Calculated properties

r²SCAN run on PtIn3Ga [C2/m] finished: ΔHf = -0.3 eV atom⁻¹
r2SCAN+rVV10 run on Cs4Hf3Se14 [C2/c] finished: ΔHf = -1.2 eV atom⁻¹
r²SCAN run on Sc3ZrTi [Amm2] finished: ΔHf = 0.1 eV atom⁻¹
r²SCAN run on MnPd2Te2 [Ibam] finished: ΔHf = -0.3 eV atom⁻¹
r²SCAN run on TiNiRh2 [P4/mmm] finished: ΔHf = -0.6 eV atom⁻¹
r²SCAN run on Y2PaMoO8 [Cmmm] finished: ΔHf = -3.3 eV atom⁻¹
r2SCAN+rVV10 run on RbNbSe3 [Cmc21] finished: ΔHf = -1.1 eV atom⁻¹
r2SCAN+rVV10 run on Cs2MnTiSe4 [Fddd] finished: ΔHf = -1.4 eV atom⁻¹
r²SCAN run on Pd5Ag6 [C2/m] finished: ΔHf = 0.0 eV atom⁻¹
r2SCAN+rVV10 run on Ba3Ni2Sb4 [C2/m] finished: ΔHf = -0.8 eV atom⁻¹
r²SCAN run on NbCoRh [Ima2] finished: ΔHf = -0.3 eV atom⁻¹
r²SCAN run on YSc3Fe [Pm-3m] finished: ΔHf = 0.1 eV atom⁻¹
r²SCAN run on Ag5InF8 [I-4] finished: ΔHf = -1.6 eV atom⁻¹
r2SCAN+rVV10 run on C6H15Cl3N3Sc [P21/m] finished: ΔHf = -0.5 eV atom⁻¹
r²SCAN run on GaSnF4 [C2/m] finished: ΔHf = -2.4 eV atom⁻¹
r²SCAN run on YPt9Sb2 [P4/mmm] finished: ΔHf = -0.5 eV atom⁻¹
r²SCAN run on MgZrRh [Pnma] finished: ΔHf = -0.5 eV atom⁻¹
r²SCAN run on In3Ga3Sn8 [Immm] finished: ΔHf = 0.1 eV atom⁻¹
r²SCAN run on Mg4Ag3Al [P4/mmm] finished: ΔHf = -0.1 eV atom⁻¹
r²SCAN run on Ti3Nb3Sb2 [Pmm2] finished: ΔHf = -0.4 eV atom⁻¹
r²SCAN run on K2YNb6Cl18 [R-3] finished: ΔHf = -1.8 eV atom⁻¹
r2SCAN+U run on Li4ZnMnO6 [C2] finished: ΔHf = -1.8 eV atom⁻¹
r²SCAN run on LaY4Al [P4/mmm] finished: ΔHf = -0.1 eV atom⁻¹
r²SCAN run on La2Co2Ge2N [C2/m] finished: ΔHf = -0.8 eV atom⁻¹